Simulation summary

When the Ca-Ag-Al compound Ca2Ag3Al5 (P-4m2) is calculated with r²SCAN, the R(450 nm) is 67 %, the R(550 nm) is 62 %, the R(633 nm) is 63 % and the R(650 nm) is 62 %.
When the yttrium silver bismuth sulfide Y4AgBiS8 (R3m) is calculated with r2SCAN+rVV10, the shear modulus G is 17.2 GPa, the tensile modulus is 47.4 GPa, the Poisson's ratio σ is 0.38, the density is 4.24 g/cm³, the B is 63.6 GPa and the universal elastic anisotropy (A_U) is 0.57.